compound & space group & case & theory & remark & result \\
\hline
substitutional Sn on an In site with added F near the amorphous HfO2/amorphous In2O3 interface & - & 6.6 Å into the amorphous In2O3 from interface 1 & DFT-HSE06 & one site in one model; the passivant doesn't stay bonded at the defect; includes a wider rearrangement of the stack; not checked against measurements & binding energy (positive if bound) relative to interstitial F 5.8 Å into the amorphous In2O3 (Fermi level at the VBM of amorphous In2O3) 2.97 eV; binding energy (positive if bound) relative to interstitial F 5.8 Å into the amorphous In2O3 (Fermi level at mid-gap of amorphous In2O3) 0.93 eV \\
4H-SiC & P63mc & As on Si's site next to Sc on Si's site, 4H polytype, charge +1, spin 1/2, on the hexagonal site of Si and the quasi-cubic site of Si, about Cs symmetry, nucleus: As with 4 C at 1.88 to 1.94 Å, part of the defect, 5.11 Å from the atom with the most spin & DD-PBE0 on HSE06 geometries & the isotropic part lacks core polarization & isotropic ⁷⁵As hyperfine coupling a 0.42 MHz; axial ⁷⁵As hyperfine coupling b (A∥ = a + 2b) 0.19 MHz \\
O vacancy near the interface of a-Al2O3 on ML WSe2 & - & 1.7 Å into the amorphous Al2O3 from interface 1 & HSE06+D3(BJ) & one site in one model; a metastable level; a lower structure may be missing; this method missed its lab check & transition level above valence band of monolayer WSe2 (+2/+1) 0.37 eV \\
gaseous SiFClBr2 & - & name: dibromochlorofluorosilane & binary-encounter-Bethe (BEB) theory on Hartree-Fock orbitals with an ωB97M-V threshold & this method missed its lab check & peak total electron-impact ionization cross section 13.2 Å² \\
amorphous InGaZnO4 with a low mass density of 5.53 g cm⁻³ & - & Zn atom (bonded to 5 O; 3.52 Å from the defect) at an O vacancy holding one H (charge -1; as H on metal; the missing O was bonded to 1 Ga and 2 Zn; nearest metals Zn at 1.2 Å, Zn at 1.8 Å, Ga at 1.9 Å, Zn at 3.3 Å and Ga at 3.8 Å) & DFT-r2SCAN & such values missed their lab check; a learned potential made the glass; it may ionize in a larger cell; metals trap two of the electrons, and in HSE06 such forms are almost never as stable as charge +1 & quadrupole coupling C_Q of ⁶⁷Zn 8.1 MHz; field-gradient asymmetry η 0.78 \\
Al(CH3CH(CH2)CH3)Cl2(ad) dissociation to Al(CH3CH(CH2)CH3)Cl(ad) + Cl(ad) over NiAl(100) (Al termination) & - & - & rev-vdW-DF2 & this method puts whole depositions too far uphill & reaction energy (each species adsorbed separately) 0.03 eV \\
hydroxylated α-cristobalite SiO2(101) (single silanols, 4.9 OH/nm²) & - & band of the bend of OH bonded to In (mixed with the torsion of OH bonded to Si; the lower in wavenumber of 2 such; one mode per cell) at the reacting site after the step In-O-H* + HfCl4 → In-O-HfCl3* + HCl (earlier: InMe3 binds at O-H and loses Me as CH4, then H2O replaces the grafted group's Me with OH, releasing CH4 (twice)), 1.6 nm² cell & DFT-PBEsol & not checked against measurements; another conformer than in r2SCAN+rVV10; the product may have lower forms; rough, from few k-points & infrared intensity (per cell, summed over both in-plane directions) 72 km/mol \\
Al(CH3)-precovered (5.7 nm⁻²), Al-terminated Al3Ti(110) with adsorbed TiI & - & 1.4 nm² cell & rev-vdW-DF2 & this method missed its lab check on clean surfaces; the layer rearranges into a lower form than its reference; the search may have missed a lower arrangement of the layer & formation energy (against Ti(s), HI(g) and H2(g)) -2.10 eV; change in adsorption energy from the clean surface (positive if weaker) -0.55 eV \\
anatase TiO2 supercell of 12 formula units containing 3 substitutional B (Ti site) and 1 interstitial B & - & lowest arrangement found, stress-free, space group P1 & DFT-PBEsol & not checked against measurements & lowest zone-center optical phonon (37-atom cell, no LO-TO splitting) 84 cm-1; highest zone-center optical phonon (37-atom cell, no LO-TO splitting) 1365 cm-1 \\
[Mn(C2H5O7P2)(OH)(H2O)3]⁻(aq) & - & octahedral, quintet, ligand bound by 2 phosphoryl O, protonated at alcohol O and phosphoryl O; ligand, in any protonation state: 1-hydroxyethane-1,1-diphosphonate & ωB97M-V/SMD//B3LYP-D4 with no outer waters & - & lowest Wiberg bond order from Mn to the ligand's phosphoryl O 0.35; highest Wiberg bond order from Mn to the ligand's phosphoryl O 0.43; Wiberg bond order from Mn to hydroxide 0.65; lowest Wiberg bond order from Mn to water 0.16; highest Wiberg bond order from Mn to water 0.22 \\
hexagonal TiB2 (titanium diboride) & P6/mmm, no. 191 & AlB2-type structure, in tension along [0001], other stresses relaxed & DFT-r2SCAN & past the first instability in r2SCAN & strain energy (at 27.5% tensile strain) 574.9 meV/atom; strain energy (at 30% tensile strain) 655.0 meV/atom; strain energy (at 32.5% tensile strain) 736.0 meV/atom; strain energy (at 35% tensile strain) 816.9 meV/atom; strain energy (at 37.5% tensile strain) 896.9 meV/atom; strain energy (at 40% tensile strain) 975.3 meV/atom \\
α-Al2O3 & R-3c & Hf on Al's site next to a vacancy of Al, charge -1, spin 1/2, about C1 symmetry, nucleus: O with 4 Al at 1.86 to 2.02 Å, 2.5 Å from the atom with the most spin & r2SCAN on HSE06 geometries & - & net spin on the atom (in its Voronoi cell) 0.120 electrons \\